Relaxed structures from a DFT study of the reaction N-H* + B(OEt)3 → N-B(OEt)2* + EtOH (first ligand exchange) on β-Si3N4(0001) with 6.0 NH2 and 6.0 NH per nm²

They can include metastable forms, forms that only their symmetry keeps from distorting, and reference structures, such as a clean host or a free molecule. Many lattices were held, and may come from another functional. Learned potentials proposed many of the starting structures, and made any amorphous part.

A slab (1 B, 4 C, 54 H, 69 N, 2 O and 45 Si atoms), relaxed in r2SCAN+rVV10 with the first 60 atoms held:
175
Lattice="13.1581 0 0 -6.5791 11.3953 0 0 0 27.5" pbc="T T F"
H 10.907 0.976 6
H 6.859 1.361 6
H 1.971 1.461 6
H 4.328 4.775 6
H 0.28 5.159 6
H 8.55 5.26 6
H -2.251 8.573 6
H 6.859 8.958 6
H 1.971 9.058 6
H 4.546 1.866 6.36
H -0.657 2.727 6.36
H 9.268 3.005 6.359
H -2.033 5.664 6.36
H 5.922 6.525 6.36
H 2.69 6.803 6.359
H 4.546 9.463 6.36
H -0.657 10.323 6.36
H -3.89 10.602 6.359
N 8.772 0 7.197
Si 10.487 0.212 7.197
Si 7.731 1.378 7.197
Si 1.52 2.207 7.197
N -0.203 2.392 7.197
N 4.609 2.426 7.197
N 8.752 2.779 7.197
N 2.193 3.798 7.197
Si 3.908 4.011 7.197
Si 1.152 5.177 7.197
Si 8.099 6.006 7.197
N -1.97 6.225 7.197
N 6.376 6.19 7.197
N 2.173 6.577 7.197
N -4.386 7.597 7.197
Si -2.672 7.809 7.197
Si 7.731 8.975 7.197
Si 1.52 9.804 7.197
N -0.203 9.989 7.197
N 4.609 10.023 7.197
N -4.406 10.375 7.197
N 4.386 0 8.649
N 10.985 1.02 8.649
N 1.97 1.372 8.649
N 6.782 1.406 8.649
Si 5.059 1.591 8.649
Si -1.152 2.42 8.649
Si 9.251 3.586 8.649
N -2.193 3.798 8.649
N 4.406 4.818 8.649
N 0.203 5.205 8.649
N 8.549 5.171 8.649
Si -1.52 5.39 8.649
Si 5.427 6.218 8.649
Si 2.672 7.384 8.649
N 4.386 7.597 8.649
N -2.173 8.617 8.649
N 1.97 8.969 8.649
N 6.782 9.003 8.649
Si 5.059 9.188 8.649
Si -1.152 10.017 8.649
Si -3.908 11.183 8.649
Si 10.491 0.201 10.103
Si 7.738 1.39 10.104
Si 1.504 2.208 10.102
N -0.221 2.391 10.097
N 4.614 2.412 10.093
N 8.762 2.791 10.092
N 2.192 3.799 10.134
Si 3.914 3.996 10.1
Si 1.159 5.189 10.102
Si 8.087 6.008 10.101
N -1.96 6.213 10.095
N 6.362 6.189 10.093
N 2.184 6.589 10.092
N -4.387 7.599 10.13
Si -2.666 7.797 10.102
Si 7.737 8.988 10.101
Si 1.505 9.802 10.106
N -0.22 9.987 10.094
N 4.615 10.009 10.096
N -4.403 10.391 10.094
N 2.192 11.392 10.129
Si 2.674 7.396 11.548
Si -1.173 10.01 11.548
N 4.378 0.002 11.64
N 10.988 0.999 11.558
N 1.945 1.377 11.558
N 6.794 1.427 11.553
Si 5.079 1.585 11.553
Si -1.167 2.405 11.56
Si 9.249 3.603 11.551
N -2.189 3.801 11.646
N 4.416 4.795 11.555
N 0.22 5.231 11.56
N 8.536 5.179 11.552
Si -1.503 5.388 11.558
Si 5.421 6.203 11.553
N 4.391 7.596 11.646
N -2.173 8.602 11.555
N 1.942 8.962 11.569
N 6.794 9.017 11.557
Si 5.075 9.185 11.556
Si -3.918 11.2 11.555
N -0.161 2.419 12.943
N 4.555 2.439 12.938
N 8.747 2.733 12.924
N 6.425 6.219 12.935
N -2.016 6.255 12.939
N 2.229 6.496 12.936
N -0.177 10.033 12.929
N 4.551 10.051 12.935
N -4.407 10.323 12.939
Si 10.457 0.229 13.022
Si 7.717 1.376 13.031
Si 1.532 2.207 13.021
Si 3.901 4.01 13.012
Si 1.151 5.16 13.02
Si 8.121 6.004 13.018
Si -2.68 7.827 13.021
Si 7.724 8.959 13.018
Si 1.511 9.818 13.022
N 8.756 0.002 13.158
N 2.195 3.795 13.186
N -4.386 7.596 13.185
H 3.045 6.335 13.536
H 4.116 1.806 13.608
H 9.481 2.711 13.633
H -0.507 3.092 13.628
H -2.431 5.62 13.623
H 6.087 6.899 13.617
H -3.644 10.269 13.615
H -0.545 10.665 13.635
H 4.218 9.426 13.665
H 2.19 7.959 14.21
N 10.89 1.12 14.431
N 2.101 1.373 14.427
N 4.351 4.922 14.415
N 0.146 5.108 14.422
N 8.674 5.17 14.426
N -2.248 8.732 14.431
N 1.947 8.921 14.441
N 6.72 8.896 14.428
H 1.789 0.419 14.549
N 6.817 1.381 14.476
H 5.338 5.114 14.527
H 11.866 1.316 14.603
H 6.001 1.955 14.608
H 8.347 4.223 14.573
H -0.514 5.863 14.554
H -1.273 8.953 14.589
H 6.095 9.676 14.583
H 6.925 0.628 15.139
H 10.393 0.859 15.272
H 2.014 1.903 15.285
H 3.948 4.567 15.273
H 0.628 4.881 15.282
H 8.629 5.712 15.279
H -2.693 8.407 15.28
H 7.22 8.659 15.275
H 2.277 6.512 15.741
B 1.36 9.053 15.727
O 0.468 10.082 15.978
H -1.949 11.066 16.293
H 3.541 7.564 16.384
C 2.553 7.134 16.601
O 1.6 8.182 16.764
H 5.756 0.795 17.079
C -0.252 10.108 17.216
C -1.291 11.205 17.156
H -0.725 9.131 17.376
H 3.33 5.508 17.776
C 2.585 6.304 17.862
H 1.609 5.848 18.047
H 0.449 10.267 18.044
H -1.899 11.189 18.065
H 2.842 6.922 18.725
